Computed values

crystal & space group & case & functional & surface energy σ [J/m^2] \\
\hline
Ru4Sc3Zn5 & P-3m1, #164 & (11-20) surface & DFT (r2SCAN) & 1.5 \\